1. ordered MoS0.75Te1.25 (space group Pm): rev-vdW-DF2 V/N 22.7 Å^3/atom
2. CSi4 (space group C2/m), (010) surface, 3.5 Å film: GGA-PBEsol surface energy γ 0.88 J/m²